Computed values

The reaction O-Hf(NEtMe)3* + H2O + H2O → O-Hf(NEtMe)2(OH)* + HNEtMe + H2O (co-reactant's ligand exchange; following O-H* + Hf(NEtMe)4 → O-Hf(NEtMe)3* + HNEtMe; the grafted Hf is bonded to one O and one OH of the surface) on α-cristobalite SiO2(101) surface with a single-silanol density of 4.9 nm⁻² (1.63 nm² cell) was studied in r2SCAN+rVV10, where its formed Hf-O bond length in the final state (FS) equals 1.95 angstrom.